DFT results

FeSe$_2$(010) on La$_2$SiO$_5$(100) / r²SCAN+rVV10 / ideal work of separation (W$_{sep}$): 0.459 J/m2 / minimum distance across the interface d$_{min}$: 3.05 Å / interfacial dipole: 0.802 eV